Calculated properties

* HfZrO₄ (space group Pc), Au_Hf defect, net magnetization 1 μB (q = -4), 0 μB (q = -5), metastable geometry for q = -4: HSE06 hybrid DFT (remark: one charge is never the lowest (negative U); it has rearranged away from the named sites; an unsure charge correction; such barriers missed their lab check, and real ones can be far lower) classical electron capture barrier at charge -4 from the configuration coordinate diagram 0.17 eV, Marcus barrier for electron capture in charge state -4 0.18 eV
* an O vacancy in amorphous In-Ga-Zn oxide (In:Ga:Zn = 10:1:1), 177-atom sample no. 1, Fermi level at the conduction band minimum, against ½O2: r2SCAN meta-GGA (remark: a learned potential made the glass; not checked against measurements) defect formation energy at the lowest-energy site, q = +2 1.01 eV
* SiO₂(0001) (α-quartz, 9.7 geminal SiOH/nm²), ordered monolayer of the silanetriol C11H27NO3Si (O-H* + R-Si(OH)3 → O-Si(OH)2R* + H2O, R = 11-aminoundecyl), Γ = 4.87 molecules nm⁻², 1/cell: r²SCAN+rVV10 on rev-vdW-DF2 geometries (remark: this kind of calculation missed its lab check; such changes were mostly too negative; the silanes aren't cross-linked; includes a rearrangement of the surface) ΔWF upon coating (vacuum-level offset, band bending not included) -2.01 eV
* indium gallium oxide (amorphous, 1 In per 5 Ga), O atom (bonded to 2 In and 2 Ga; to 1 In and 2 Ga without the defect; 3.66 Å from the defect) at interstitial H (charge -1; as a hydroxyl; nearest metals Ga at 2.5 Å, Ga at 2.6 Å, Ga at 2.8 Å, Ga at 3.0 Å and Ga at 3.2 Å): HSE06 on r²SCAN geometries (remark: such values missed their lab check; a learned potential made the glass; metals trap two of the electrons, and in HSE06 such forms are almost never as stable as charge +1; includes a lasting rearrangement of the glass) C_Q(¹⁷O) 2.77 MHz
* monoclinic ZrO₂ (space group P2₁/c), Cl_O–Al_Zr pair, charge +1, spin 1/2, on the O site with 3 Zr at a mean 2.09 Å, about C1 symmetry, nucleus: O with 4 Zr at 2.14 to 2.41 Å, 2.51 Å from the atom with the most spin: r²SCAN on HSE06 geometries (remark: this charge is never the stable one) ¹⁷O quadrupole coupling constant -1.00 MHz, integrated spin magnetization in the atom's Voronoi volume 0.032 electrons
* MoC (space group P6̄m2), Ti diffusing by the vacancy mechanism, substitutional on the Mo site, paired with V_Mo: RPBE on r²SCAN geometries (remark: not checked against measurements) impurity–vacancy binding energy (positive if attractive) 0.29 eV
* θ_O = 0.5 ML on Mo(110), threefold hollow sites, (2×1), band of the up-and-down vibration of H bonded to three Mo (mixed with the in-plane vibration of H bonded to three Mo; 2 modes per cell) at the reacting site after the step H2 → H* + H* (H2 dissociates at a bond to H), 1.1 nm² surface cell: DFT (PBEsol) (remark: such values missed their lab check in r2SCAN+rVV10; the product may have lower forms) harmonic vibrational frequency (intensity-weighted average) 1322 cm⁻¹
* gaseous ZnMe2, name: dimethylzinc: G0W0@ωB97X-D3(BJ)//ωB97X-D3(BJ) (remark: not checked against measurements) ionization energy of occupied level 8, counted from the highest, degenerate levels grouped 21.8 eV
* the reaction H2O* + F* → HF* + OH* on Ru(0001) precovered with 11.8 F per nm², 1.02 nm² cell: rev-vdW-DF2 (remark: this method missed its lab check on clean surfaces' barriers; it binds differently on the clean surface) ΔΔE_TS (covered − clean, each vs. gas phase) 0.78 eV
* IrSi (space group Pnma), Beᵢ defect: r2SCAN meta-GGA (remark: not checked against measurements) E_sol(Be) vs. bulk Be -0.10 eV
* amorphous oxide with a metal composition of In:Ga:Zn = 2:1:2, In atom (neighbours O at 2.11, 2.13, 2.18, 2.20 and 2.24 Å; H at 1.90 Å; nearest metal Zn at 2.84 Å; 1.9 Å from the defect) at two interstitial H from a split H2 (charge 0; as one H on metal and a hydroxyl; the metals nearest to either H are In at 1.9 Å, Zn at 2.4 Å, Zn at 2.4 Å, Zn at 2.5 Å and Zn at 2.5 Å): LAK ΔSCF on r²SCAN geometries (remark: not checked against measurements; a learned potential made the glass) In 3d XPS binding energy shift vs. the mean over In atoms in the defect-free film -0.45 eV
* reaction HI* → H* + I* on Si-terminated tetragonal MoSi₂(112) precovered with 6.5 I per nm², supercell area of 1.24 nm²: RPBE//rev-vdW-DF2 (remark: not checked against measurements; the surface itself rearranges; the layer rearranges into a lower form than its reference; the layer rearranges into a higher form than its reference, and a lower one may exist; the layer has a lower arrangement that the search missed) energy change of the surface reaction, each species adsorbed on its own 0.26 eV
* LiTaO₃ (space group R3c), (101̄1) surface, LiNbO₃-type structure, 16.9 Å slab relaxed in a 1×1 surface cell, corrugated cut interlocking by 0.60 Å, O-terminated on both faces, on one face, Ta atom 1.82 Å below the outermost atom: r2SCAN meta-GGA (remark: may depend on the slab's thickness; the slab may have begun to change phase, so it may depend on the thickness) z − z_bulk (z along the outward surface normal) 0.00 angstrom, magnitude of the lateral shift from the unrelaxed bulk position 0.19 angstrom, q_Bader 2.82 e, minimum Ta-O distance 1.81 angstrom
* amorphous-phase Na₂Si₂O₅, reaction Na-O + NH3 → Na-NH2 + H-O of one molecule with one Na-O bond, d(Na–O) = 2.2 Å, site selected for a low-lying TS and product, Na attacked (3 O neighbours), O leaving (1 Si + 2 Na, at 87° and 145° to the bond): transition-state theory on r²SCAN+rVV10 (remark: not checked against measurements; a learned potential made the glass; other bonds change too; may be several orders of magnitude too high; the search is unsure in glasses with a metal; no tunnelling or back reaction) log10 of the rate constant in s⁻¹ from the pre-reaction complex at 25 °C -2.4
* zinc-blende GaAs (space group F4̄3m), V_Ga–Si_As pair, charge -1, spin 1/2, about Cs symmetry, nucleus: Ga with 4 As at 2.45 to 2.47 Å, 2.46 Å from the atom with the most spin: HSE06 hybrid DFT (remark: this charge is never the stable one; the isotropic part lacks core polarization) smallest-magnitude principal value of the ⁶⁹Ga hyperfine tensor -42.6 MHz, ⁶⁹Ga principal hyperfine coupling constant (second largest in magnitude) -49.2 MHz, ⁶⁹Ga A-tensor eigenvalue of largest magnitude -52.6 MHz
* gaseous Ru(N2), name: (dinitrogen)ruthenium: G0W0@ωB97X-D3(BJ)//ωB97X-D3(BJ) (remark: not checked against measurements) ionization energy of occupied level 1, counted from the highest, degenerate levels grouped 6.7 eV, ionization energy of occupied level 2, counted from the highest, degenerate levels grouped 7.1 eV, ionization energy of occupied level 3, counted from the highest, degenerate levels grouped 7.4 eV, ionization energy of occupied level 4, counted from the highest, degenerate levels grouped 7.7 eV, ionization energy of occupied level 5, counted from the highest, degenerate levels grouped 7.9 eV, ionization energy of occupied level 6, counted from the highest, degenerate levels grouped 8.4 eV